First-principles data

According to DFT-PBEsol, Sr₃TiRuO₇ (space group I4mm, no. 107) has a length of lattice vector a of 3.869 angstrom, a c of 20.38 angstrom, a density of 5.703 g/cm^3, an avg. NN distance r_NN of 2.096 angstrom, a minimum first-shell distance around O of 1.934 angstrom and a longest O–neighbour distance in the first coordination sphere of 2.031 angstrom. According to DFT-r2SCAN, TaAl (space group Cmmm) (remark: doubtful) has a length of lattice vector a of 3.791 angstrom and a lattice constant b of 4.164 angstrom. According to DFT-r2SCAN, ordered InTe₀.₅S₀.₅ (space group Fmmm, no. 69) (biaxial ε_∥ = +1%, (010) plane) has a length of lattice vector a of 7.055 angstrom, a lattice constant b of 11.67 angstrom, a c of 11.89 angstrom, a density of 5.286 g/cm^3, an avg. NN distance r_NN of 2.842 angstrom and a minimum first-shell distance around Te of 2.822 angstrom. At the DFT-r2SCAN level, Ta3WC2 (space group P3m1) shows a length of lattice vector a of 3.101 angstrom, a c of 9.710 angstrom, a density of 15.42 g/cm^3 and an avg. NN distance r_NN of 2.169 angstrom.